| compound | space group | system | method | remark | result |
|---|---|---|---|---|---|
| alpha-Al2O3 | - | point defect Ta(Al), charge -3, spin 1/2, about C1 symmetry, nucleus: Al with 5 O at 1.82 to 2.10 Å, 2.52 Å from the atom with the most spin | HSE06 | this charge is never the stable one | ²⁷Al nuclear quadrupole coupling constant (NQCC) -9.02 MHz; electric field gradient asymmetry parameter 0.50; net unpaired spin inside the atomic Voronoi polyhedron 0.037 electrons; s-orbital spin population in the atom's PAW sphere 0.008 electrons; p contribution to the site's PAW-sphere spin magnetisation 0.009 electrons; d contribution to the site's PAW-sphere spin magnetisation 0.004 electrons |
| wurtzite AlN | P63mc | B on Al's site next to Hf on Al's site, charge 0, spin 1/2, about C1 symmetry, nucleus: Al with 4 N at 1.88 to 1.95 Å, 2.87 Å from the atom with the most spin | DD-PBE0 on HSE06 geometries | the sign means little, as η is near 1 | ²⁷Al nuclear quadrupole coupling constant (NQCC) 3.85 MHz |